{"formula": "OH-terminated α-cristobalite SiO₂(101) with 4.9 OH nm⁻² as single silanols", "case": "reaction O-SiHCl2* + H2O2 → O-SiHCl(OOH)* + HCl (co-reactant's ligand exchange; following O-H* + SiHCl3 → O-SiHCl2* + HCl; the grafted Si is bonded to one O of the surface), A_cell = 1.63 nm²", "xc": "HSE06-D3(BJ)//r2SCAN+rVV10", "remark": "not checked against measurements", "reactant adsorption energy (negative if bound) [eV]": -0.61, "overall reaction energy ΔE (isolated reactants → isolated products) [eV]": -0.07, "reaction energy from separated reactants to separated products at the most favorable site found [eV]": -0.19, "energy of reaction with all products still adsorbed, relative to the isolated reactants [eV]": -0.44, "energy of desorption of the volatile reaction product [eV]": 0.37}
{"formula": "GaP(001)-(2×2):H", "case": "reaction Si2H6(g) + H* → SiH3* + SiH4(g) (exchange with a surface group; the molecule's Si atom bonds to the surface group's H atom, and the rest of the molecule stays on the surface) at a surface P atom, one H on every surface dimer, 1.18 nm² simulation cell", "xc": "RPBE//r2SCAN+rVV10", "remark": "not checked against measurements", "reactant adsorption energy (negative if bound) [eV]": 0.36, "overall reaction energy ΔE (isolated reactants → isolated products) [eV]": 0.47, "energy of reaction with all products still adsorbed, relative to the isolated reactants [eV]": 0.56, "energy of desorption of the volatile reaction product [eV]": -0.09}
{"formula": "hydroxylated m-HfO₂(1̄11) with 2.3 terminal and 2.3 bridging OH per nm²", "case": "reaction O-H* + SnI4 → O-SnI3* + HI (first ligand exchange), A_cell = 1.31 nm²", "xc": "rev-vdW-DF2//r2SCAN+rVV10", "remark": "not checked against measurements", "reactant adsorption energy (negative if bound) [eV]": -1.16, "overall reaction energy ΔE (isolated reactants → isolated products) [eV]": -0.09, "energy of reaction with all products still adsorbed, relative to the isolated reactants [eV]": -0.66, "energy of desorption of the volatile reaction product [eV]": 0.58}
{"formula": "clean MgO(100) surface", "case": "ligand transfer O* + Hacnac → O-H* + acnac* (acnac = 4-iminopent-2-en-2-olate), which hands acnac to a top Mg atom (originally bonded to 5 O), 1.41 nm² slab cell", "xc": "r2SCAN+rVV10", "remark": "not checked against measurements", "adsorption energy before reaction (negative if bound) [eV]": -1.15, "reaction energy relative to the separated reactants, surface in its most stable configuration found [eV]": -1.00}
{"formula": "m-ZrO₂(1̄11) fluorinated to 18.0 F per nm²", "case": "ligand transfer F* + AlH(CH3)2 → H* + AlF(CH3)2, which hands H to a top Zr atom (originally bonded to 5 F and 3 O), 1.33 nm² slab cell", "xc": "HSE06-D3(BJ)//r2SCAN+rVV10", "remark": "not checked against measurements; the starting site has a lower form; the surface is metastable, as it has a lower form", "adsorption energy before reaction (negative if bound) [eV]": -1.87, "energy of the adsorbed products relative to the separated reactants, before desorption [eV]": -1.41, "energy change of reaction at infinite separation of reactants and products, using the lowest-energy form of the surface found [eV]": -0.24}
{"formula": "NiCl₂(101̄4) surface", "case": "ligand transfer Cl* + Zn(CH3)2 → CH3* + ZnCl(CH3), which hands CH3 to a top Ni atom (originally bonded to 5 Cl), 1.44 nm² slab cell", "xc": "RPBE//r2SCAN+rVV10", "remark": "not checked against measurements", "adsorption energy before reaction (negative if bound) [eV]": 0.28, "energy change of reaction at infinite separation of reactants and products, using the lowest-energy form of the surface found [eV]": 0.73}
{"formula": "H-terminated InN(0001)", "case": "reaction Zn(C2H5)2(g) + H* → ZnC2H5* + C2H6(g) (exchange with a surface group; the molecule's C atom bonds to the surface group's H atom, and the rest of the molecule stays on the surface) at a surface In atom, 0.75 ML H coverage, 1.30 nm² surface cell", "xc": "HSE06-D3(BJ)//r2SCAN+rVV10", "remark": "not checked against measurements", "adsorption energy before reaction (negative if bound) [eV]": -1.27, "reaction energy ΔE, separated reactants → separated products [eV]": -1.55}
{"formula": "β-Si3N4(0001) with 6.0 NH2 and 6.0 NH per nm²", "case": "reaction N-W(NtBu)2(NMe2)* + N2H4 → N-W(NtBu)2(NHNH2)* + HNMe2 (co-reactant's ligand exchange; following N-H* + W(NtBu)2(NMe2)2 → N-W(NtBu)2(NMe2)* + HNMe2; the grafted W is bonded to one NH of the surface), 1.50 nm² cell", "xc": "RPBE//r2SCAN+rVV10", "remark": "not checked against measurements", "reactant adsorption energy (negative if bound) [eV]": 0.02, "overall reaction energy ΔE (isolated reactants → isolated products) [eV]": -0.14, "reaction energy from separated reactants to separated products at the most favorable site found [eV]": -0.23, "energy of reaction with all products still adsorbed, relative to the isolated reactants [eV]": 0.77, "energy of desorption of the volatile reaction product [eV]": -0.92}
{"formula": "bare GaSb(110) surface", "case": "reaction H2O(g) → OH* + H* (dissociative adsorption; OH goes to the Ga atom and H to the Sb atom) at two bonded surface atoms (bare Ga and bare Sb), in-plane supercell area 1.58 nm²", "xc": "HSE06-D3(BJ)//r2SCAN+rVV10", "remark": "not checked against measurements", "adsorption energy before reaction (negative if bound) [eV]": -0.79, "overall reaction energy, from the separated reactants to the product [eV]": 0.10}
{"formula": "clean Pt(111)", "case": "reaction MoOCl4 → MoOCl3* + Cl* (dissociative adsorption), in-plane supercell area 1.07 nm²", "xc": "r2SCAN+rVV10", "remark": "not checked against measurements; its electronic state is in doubt", "adsorption energy before reaction (negative if bound) [eV]": -2.57}
{"formula": "β-ZrF₄(100) with one added ZrF₄ unit", "case": "ligand transfer F* + NbCl5 → Cl* + NbFCl4, which hands Cl to the added Zr atom (originally bonded to 6 F), 1.54 nm² slab cell", "xc": "r2SCAN+rVV10", "remark": "not checked against measurements", "adsorption energy before reaction (negative if bound) [eV]": -1.16, "overall reaction energy, separated reactants to separated products [eV]": 0.03, "energy of the adsorbed products relative to the separated reactants, before desorption [eV]": -1.19, "energy to desorb the gaseous product [eV]": 1.22}
{"formula": "Si₂N₂O (amorphous, surface groups per nm²: 1.7 NH₂, 3.4 OH, 3.4 NH)", "case": "etch step (*O)SiF3 + HF(g) → *OH + SiF4(g) (HF breaking the last Si-O back bond, with a neighbouring group of the surface as the proton's relay; once the site has reacted with 2 HF; the site also has a dative bond to *NH2), the Si whose 1.77 Å bond is severed, initially bonded to F (1.64, 1.64, 1.67 Å), N (1.74 Å) and O (1.77 Å), simulation cell of 1.18 nm²", "xc": "rev-vdW-DF2//r2SCAN+rVV10", "remark": "not checked against measurements; one patch of a glass that a learned potential made; one site of one small amorphous model; the reference surface relaxed to a lower form; the surface is metastable, as it has a lower form", "reactant adsorption energy (negative if bound) [eV]": -0.79, "reaction energy from separated reactants to separated products at the most favorable site found [eV]": -0.45}
{"formula": "Si0.5Ge0.5(100)-(2×1), with one H on each dimer atom", "case": "etch step (*Si)2(*SiH)GeF + HF(g) → (*Si)2GeF2 + *SiH2 (HF breaking the Ge-Si dimer bond), at a site where one Ge atom starts bonded to F at 1.76, Si at 2.40, Si at 2.41, Si at 2.45 Å, 1.22 nm² cell", "xc": "HSE06-D3(BJ)//r2SCAN+rVV10", "remark": "not checked against measurements; one random arrangement of the alloy", "adsorption energy before reaction (negative if bound) [eV]": -0.49}
{"formula": "AlN(10-10), with one NH2 on each top Al and one H on each top N", "case": "reaction N-AlEt2* + NH2 → N-AlEt(CH2CH2)* + NH3 (hydrogen abstraction by a radical; following N-H* + AlEt3 → N-AlEt2* + C2H6; the grafted Al is bonded to one N and one NH2 of the surface), 0.93 nm² cell", "xc": "RPBE//r2SCAN+rVV10", "remark": "not checked against measurements; no other adsorption site was searched", "reactant adsorption energy (negative if bound) [eV]": 0.03}
{"formula": "clean (110) surface of InP", "case": "reaction NH3(g) → NH2* + H* (dissociative adsorption; NH2 goes to the In atom and H to the P atom) at two bonded surface atoms (bare In and bare P), A_cell = 1.47 nm²", "xc": "HSE06-D3(BJ)//r2SCAN+rVV10", "remark": "not checked against measurements", "reactant adsorption energy (negative if bound) [eV]": -1.26, "ΔE from reactants at infinite separation to product [eV]": 0.70, "reaction energy from infinitely separated reactants to the product, best site found [eV]": -0.15}
{"formula": "hydroxylated α-Al2O3(0001), with 15.3 bridging OH per nm²", "case": "reaction O-H* + InMe2(dmp) → O-InMe(dmp)* + CH4 (first ligand exchange; dmp = 3-dimethylaminopropyl), 1.37 nm² cell", "xc": "r2SCAN+rVV10", "remark": "not checked against measurements; a bond of the adsorbed molecule has already changed", "reactant adsorption energy (negative if bound) [eV]": -1.09}